DFT results

When Sb2B3N5 (R3m) is calculated with DFT (PBEsol), the computed band gap Eg is 0.00 eV.